First-principles data

At the r²SCAN level, Hf4NiBi2 (I4/mcm) shows a photon-energy span of the hyperbolic band of 0.00 eV, a CIELAB chroma of 4, a CIE 1976 lightness (L*) of 74, an a* value of 2, a b* component in CIE L*a*b* color space of 4 and a lowest plasma energy ħω_p over all polarisations of 1.99 eV.